Calculated properties

SnAt<sub>2</sub> [No. 186], freestanding sheet, 3 layers by N12-SX → ionisation energy 5.34 eV